Mg31ZnO32 (Pm-3m) | r2SCAN meta-GGA | isochoric specific heat at 298 K: 0.883 J/(g K)
CsAg(NO3)2 (C2/m) | r2SCAN meta-GGA | isochoric specific heat at 298 K: 0.460 J/(g K)
Li2ZnSiO4 (Pmn21) | r2SCAN meta-GGA | isochoric specific heat at 298 K: 0.785 J/(g K)
Ca5MnO6 (C2/m) | r2SCAN+U | isochoric specific heat at 298 K: 0.716 J/(g K)